* Be-doped BAs (10^18.4 cm⁻³) grown at 900 °C with an anion share of 1: our DFT code (r2SCAN) log10 of the holes per cm³ 18.27, supersaturation -0.503 eV
* GaP grown in a hydrogen ambient (10^−1.5 bar, 800 °C, anion share 0.5) with Zn at a doping level of 10^18.3 cm⁻³ and given a post-growth anneal at 625 °C: VASP (PBEsol) log10 of the holes per cm³ 18.19, acceptor level 0.0404 eV, supersaturation -0.850 eV
* GeSi grown at 900 °C with 25% Si and Ga doping of 10^19 cm⁻³: HSE (25% exact exchange in Si, 33% in Ge) defect energies with mass action log10 of the holes per cm³ 19.00, supersaturation -0.780 eV
* Al-doped 4H-SiC (N_Al = 10^16.5 cm⁻³, T_growth = 2175 °C, anion share = 0.7): our DFT code (r2SCAN) log10 of the holes per cm³ 16.35, log10 of the compensating charge per cm³ 13.98, supersaturation -2.65 eV
* Be-doped GaSb (10^18.5 cm⁻³) grown at 600 °C with an anion share of 0.5: our DFT code (r2SCAN) log10 of the holes per cm³ 18.68, log10 of the solubility per cm³ 20.30, supersaturation -0.610 eV
* ZnTe grown in a hydrogen ambient (10^0 bar, 930 °C, anion share 0.5) with P at a doping level of 10^17.4 cm⁻³ and given a post-growth anneal at 400 °C: VASP (PBEsol with hybrid band edges) log10 of the holes per cm³ 17.43, acceptor level 0.0447 eV, log10 of the compensating charge per cm³ 14.01, supersaturation -0.726 eV
* Ge–45% Si alloy with aluminum doping of 10^17.8 cm⁻³, grown at 600 °C under a hydrogen partial pressure of 10^−1 bar and post-annealed at 300 °C: VASP (PBEsol with hybrid band edges) log10 of the holes per cm³ 17.74, acceptor level 0.0185 eV, supersaturation -0.427 eV
* solid solution of 6 mol% GaSb in GaAs, Be-doped at a level of 10^19.28 cm⁻³, after growth at 590 °C with anion share 0.7: our DFT code (r2SCAN) log10 of the holes per cm³ 19.28, log10 of the compensating charge per cm³ 12.84, supersaturation -0.410 eV
* GaSb grown in a hydrogen ambient (10^−1 bar, 400 °C, anion share 0.6) with Zn at a doping level of 10^17.8 cm⁻³ and given a post-growth anneal at 400 °C: VASP (PBEsol with hybrid band edges) log10 of the holes per cm³ 17.81, log10 of the compensating charge per cm³ 12.22, log10 of the solubility per cm³ 20.01, supersaturation -0.667 eV
* Si grown at 1200 °C and doped with Ga to 10^19.6 cm⁻³: VASP (PBEsol with hybrid band edges) log10 of the holes per cm³ 19.60, acceptor level 0.0431 eV, supersaturation -0.240 eV
* GaP:C ([C] = 10^17.7 cm⁻³, growth temperature 1000 °C, anion share 0): VASP (PBEsol with hybrid band edges) log10 of the holes per cm³ 17.64, log10 of the compensating charge per cm³ 13.77, log10 of the solubility per cm³ 16.47, supersaturation 0.538 eV
* Li-doped CuGaSe₂ (10^18.8 cm⁻³) grown at 950 °C with an anion share of 1 and a Cu share of 0.75: HSE (33% exact exchange) defect energies with mass action log10 of the holes per cm³ 19.66, log10 of the compensating charge per cm³ 17.87, supersaturation -0.743 eV
* Sb-doped MoTe₂ (10^18.4 cm⁻³) grown at 650 °C with an anion share of 0.3: HSE06 defect energies with mass action log10 of the holes per cm³ 17.47, supersaturation -0.139 eV
* Ge, doped with 10^20.44 cm⁻³ Ga, grown at 800 °C: VASP (PBEsol) log10 of the holes per cm³ 20.44, acceptor level 0.00790 eV, log10 of the compensating charge per cm³ 12.13
* Ta-doped WSe₂ (10^20 cm⁻³) grown at 900 °C with an anion share of 0.45: VASP (PBEsol) log10 of the holes per cm³ 20.00, log10 of the solubility per cm³ 21.10, supersaturation -0.616 eV
* WS2, doped with 10^20.7 cm⁻³ Nb, grown at 1100 °C with anion share 0.88: VASP (PBEsol with hybrid band edges) log10 of the holes per cm³ 20.70, supersaturation 0.105 eV
* solid solution of 50 mol% GaSb in GaAs, Zn-doped at a level of 10^19.5 cm⁻³, after growth at 550 °C with anion share 0.3: our DFT code (r2SCAN) log10 of the holes per cm³ 19.50, acceptor level 0.0164 eV, supersaturation -0.350 eV
* Ge with 10% Si, doped with 10^20.47 cm⁻³ Ga, grown at 900 °C: VASP (PBEsol with hybrid band edges) log10 of the holes per cm³ 20.47, acceptor level 0.0117 eV
* Mg-doped CuGaO₂ (10^20.65 cm⁻³) grown at 1100 °C with an anion share of 0.65 and a Cu share of 1: our DFT code (r2SCAN) log10 of the holes per cm³ 20.27, log10 of the compensating charge per cm³ 15.72, supersaturation -0.600 eV
* Ca-doped CuScO₂ (10^20.4 cm⁻³) grown at 950 °C with an anion share of 0.6 and a Cu share of 1: VASP (PBEsol with hybrid band edges) log10 of the holes per cm³ 18.64, supersaturation 0.0676 eV
* GaP grown in a hydrogen ambient (10^−2 bar, 900 °C, anion share 0.45) with Be at a doping level of 10^17.7 cm⁻³ and given a post-growth anneal at 500 °C: HSE (33% exact exchange) defect energies in mass action log10 of the holes per cm³ 17.64, supersaturation -0.715 eV
* 500 °C-annealed ZnSe with a ZnS content of 25% and lithium doping of 10^15.3 cm⁻³ (growth conditions: 1000 °C, anion share 1, 10^−1 bar hydrogen): our DFT code (r2SCAN) (remark: hydrogen from H2 or its compound with the anion, whichever gives it the lower chemical potential) log10 of the holes per cm³ 17.81, log10 of the compensating charge per cm³ 14.56, supersaturation -1.74 eV
* GaSb, doped with 10^19 cm⁻³ Si, grown at 700 °C with anion share 0: VASP (PBEsol with hybrid band edges) log10 of the holes per cm³ 19.23, acceptor level 0.0101 eV, supersaturation -0.361 eV
* diamond (C) containing 10^18.5 B atoms/cm³, synthesized in 10^−1 bar of hydrogen at 1700 °C and subsequently heat-treated at 600 °C: VASP (PBEsol) (remark: hydrogen from H2 or its compound with the anion, whichever gives it the lower chemical potential) log10 of the holes per cm³ 17.19, acceptor level 0.253 eV, log10 of the solubility per cm³ 20.32, supersaturation -1.46 eV
* Na-doped ZnTe (10^16.65 cm⁻³) grown at 800 °C with an anion share of 0.2: VASP (PBEsol) log10 of the holes per cm³ 17.85, acceptor level 0.0447 eV, log10 of the compensating charge per cm³ 15.48, supersaturation -0.391 eV
* MoTe2, doped with 10^16.1 cm⁻³ Ti, grown at 600 °C with anion share 1 and 10^−4 bar of hydrogen, annealed at 600 °C: our DFT code (r2SCAN) log10 of the holes per cm³ 16.10, log10 of the solubility per cm³ 18.54, supersaturation -0.455 eV
* GaP with 45% InP, doped with 10^18.27 cm⁻³ Be, grown at 1000 °C with anion share 0.65 and 10^−1 bar of hydrogen, annealed at 475 °C: our DFT code (r2SCAN) log10 of the holes per cm³ 18.17, log10 of the compensating charge per cm³ 13.57, supersaturation -0.515 eV
* Na-doped SnSe (10^19.6 cm⁻³) grown at 340 °C with an anion share of 1: our DFT code (r2SCAN) log10 of the holes per cm³ 19.71, acceptor level 0.00104 eV, log10 of the compensating charge per cm³ 12.55, supersaturation -0.118 eV
* SiGe grown at 900 °C with 25% Ge and Ga doping of 10^19.3 cm⁻³: VASP (PBEsol) log10 of the holes per cm³ 19.30, log10 of the solubility per cm³ 20.33, supersaturation -0.318 eV
* Si grown at 1000 °C and doped with B to 10^19.8 cm⁻³: HSE (25% exact exchange in Si, 33% in Ge) defect energies with mass action log10 of the holes per cm³ 19.80, supersaturation 0.255 eV
* Na-doped SnS (10^18.8 cm⁻³) grown at 350 °C with an anion share of 1: VASP (PBEsol with hybrid band edges) log10 of the holes per cm³ 18.87, acceptor level 0.00140 eV, supersaturation -0.281 eV
* Cd-doped InP (10^17 cm⁻³) grown at 900 °C with an anion share of 0: VASP (PBEsol with hybrid band edges) log10 of the holes per cm³ 16.98, log10 of the compensating charge per cm³ 14.28, supersaturation -0.715 eV